Computed values

## FePt2Sn4 (P-1, no. 2)
r2SCAN results
density of states within about 0.4 eV of the Fermi level: 0.362 states/eV per atom
largest spin moment on one atom: 2.881 μB

## Sn5Ge7 (P3, no. 143)
SCAN results
density of states within about 0.4 eV of the Fermi level: 0.102 states/eV per atom